PBE0@PBE run on zinc-blende SiGe, (110)-oriented surface, 9.8 Å layer with hydrogen surface passivation finished: calculated band gap = 2.31 eV [measured: Si0.5Ge0.5 (alloy, amorphous): optical gap = 1.43 eV (film, hydrogenated a-Si,Ge:H, about 50 at.% Ge, magnetron sputtered, Tauc plot)]